First-principles data

crystal; system; method; remark; reactive adsorption energy from the gas (negative if exothermic) [eV]
SiH2Cl2 adsorbed at the bare (110) facet of GaSb; coverage 0.63 per nm², reacted: split into SiH2Cl (on Sb) and Cl (on Ga), 1 Si-Cl bond opened; ωB97M-V//r²SCAN+rVV10; "the same calculation in r2SCAN+rVV10 missed its lab check; other products may be lower"; -1.00
SiH2Cl2 adsorbed on GaN(10-10), with one F on each top Ga and one H on each top N; coverage 1.01 per nm², reacted: split into SiH2FCl (with F from the surface, unbound) and Cl (on Ga), 1 Si-Cl bond opened; RPBE-D3//r²SCAN+rVV10; "not checked against measurements; other products may be lower"; -1.19
B2H6 on fluorinated bixbyite In2O3(111) (3.4 bridging F/nm²); coverage 0.56 per nm², reacted: split into B2H5 (on O) and H (on O), 1 B-H bond opened; RPBE-D3//r²SCAN+rVV10; "not checked against measurements; electrons probably enter the slab's conduction band, so it's sensitive to the cell and method; other products may be lower"; -1.44
acetylacetone (enol) adsorbed on hydroxylated monoclinic ZrO2(001), with 7.5 bridging OH per nm²; coverage 0.93 per nm², reacted: split into C5H7O2 (on Zr) and H (on O), 1 O-H bond opened; HSE06-D3//r²SCAN+rVV10; "not checked against measurements; other products may be lower"; -1.35
SiH(NMe2)3 adsorbed on bare monoclinic HfO2(001); coverage 0.95 per nm², reacted: split into SiC4H13N2 (on Hf and O) and C2H6N (on Hf), 1 Si-N bond opened; RPBE-D3//r²SCAN+rVV10; "not checked against measurements; the surface is metastable, as it has a lower form; other products may be lower"; -2.63
CF2 on 4H-SiC(000-1) terminated by one H atom per surface C atom; coverage 1.02 per nm², reacted: CHF2 (with H from the surface, on C); ωB97M-V//r²SCAN+rVV10; "not checked against measurements; other products may be lower"; -2.61
SiH3(NiPr2) adsorbate on the clean (100) surface of copper; coverage 0.99 per nm², reacted: split into SiC6H16N (on Cu) and H (on Cu), 1 Si-H bond opened; rev-vdW-DF2; "the same calculation in r2SCAN+rVV10 missed its lab check; other products may be lower"; -1.36
SiH(NMe2)3 adsorbed on bare wurtzite ZnO(10-10); coverage 0.75 per nm², reacted: split into SiC6H18N3 (on O and Zn) and H (on Zn), 1 Si-H bond opened; RPBE-D3//r²SCAN+rVV10; "not checked against measurements; other products may be lower"; -2.69
PH3 adsorbate on the clean (110) surface of niobium; coverage 0.81 per nm², reacted: split into P (on Nb) and 3 × H (on Nb), 3 P-H bonds opened; RPBE; "the same calculation in r2SCAN+rVV10 missed its lab check; other products may be lower"; -3.72
Hf(NMe2)4 adsorbed on fluorinated anatase TiO2(101), with 5.2 terminal F and 5.2 bridging F per nm²; coverage 0.86 per nm², reacted: its Hf on 2 F, rearranged, and in the adsorbate 1 N-N bond formed; rev-vdW-DF2//r²SCAN+rVV10; "not checked against measurements; electrons probably enter the slab's conduction band, so it's sensitive to the cell and method; other products may be lower"; -2.37
WCl5 adsorbate on a bare β-Ga2O3(010) slab; coverage 0.73 per nm², reacted: split into WCl4 (on Ga and O) and Cl (on Ga), 1 W-Cl bond opened; ωB97M-V//r²SCAN+rVV10; "not checked against measurements; the surface is metastable, as it has a lower form; other products may be lower"; -5.26
atomic N adsorbed on β-Si3N4(0001) with 6.0 Si-H and 6.0 NH per nm²; coverage 0.67 per nm², reacted: NH (with H from the surface, on Si); RPBE-D3//r²SCAN+rVV10; "not checked against measurements; other products may be lower"; -3.98
SiH2(NEt2)2 adsorbed on bare Cu2O(111); coverage 0.81 per nm², reacted: split into SiC8H21N2 (on Cu and O) and H (on Cu), 1 Si-H bond opened; HSE06-D3//r²SCAN+rVV10; "not checked against measurements; other products may be lower"; -3.61
BCl3 adsorbed on bare rutile GeO2(110); coverage 0.93 per nm², reacted: split into BCl2 (on O) and Cl (on Ge), 1 B-Cl bond opened; RPBE-D3//r²SCAN+rVV10; "not checked against measurements; depends on the slab's thickness; other products may be lower"; -1.60
ClF3 at the θ-TaN(0001) surface, fully NH-terminated on the next N sites; coverage 1.12 per nm², reacted: split into F2Cl (unbound) and HF (with H from the surface, unbound), 1 Cl-F bond opened; r²SCAN+rVV10; "not checked against measurements; an idealized termination"; -4.19
ClF3 adsorption complex on Si0.5Ge0.5(100)-(2x1) at an chlorine coverage of one atom per dimer atom; coverage 0.82 per nm², reacted: split into Cl (on Si) and 3 × F (on Si), 3 Cl-F bonds opened; rev-vdW-DF2//r²SCAN+rVV10; "not checked against measurements; one random arrangement of the alloy; other products may be lower"; -9.76
atomic N adsorbed on Ge(110), with one H on each top Ge atom; coverage 0.74 per nm², reacted: NH2 (with H2 from the surface, on Ge); r²SCAN+rVV10; "not checked against measurements; other products may be lower"; -4.78
O3 adsorbed at the bare (100) facet of ZrN; coverage 0.73 per nm², reacted: split into 3 × O (on Zr), 2 O-O bonds opened; vdW-DF2; "the same calculation in r2SCAN+rVV10 missed its lab check; other products may be lower"; -13.90
CF2 adsorbed on AlN(10-10), with one OH on each top Al and one H on each top N; coverage 1.08 per nm², reacted: CHOF2 (with OH from the surface, on Al); rev-vdW-DF2//r²SCAN+rVV10; "not checked against measurements; the surface is metastable, as it has a lower form; other products may be lower"; -1.42
NF3 on Si(100)-(2×1) with each dimer atom capped by a single F; coverage 0.85 per nm², reacted: split into N (on Si) and 3 × F (on Si), 3 F-N bonds opened; RPBE-D3//r²SCAN+rVV10; "not checked against measurements; other products may be lower"; -11.17
O2 on the clean W-terminated WC(0001) surface; coverage 1.14 per nm², reacted: split into 2 × O (on W), 1 O-O bond opened; r²SCAN+rVV10; "this method missed its lab check; other products may be lower"; -9.84
InMe3 adsorbed on Pt(111), with a quarter layer of O in fcc hollows (2×2); coverage 0.94 per nm², reacted: split into InCH3 (on O and Pt), CH3 (on Pt) and CH3 (on O), 2 In-C bonds opened; r²SCAN+rVV10; "not checked against measurements; other products may be lower"; -4.26
MgCp2 adsorbed on bare Pd(111); coverage 0.95 per nm², reacted: split into MgC5H5 (on Pd) and C5H5 (on Pd), 5 Mg-C bonds opened; rev-vdW-DF2; the same calculation in r2SCAN+rVV10 missed its lab check; -3.25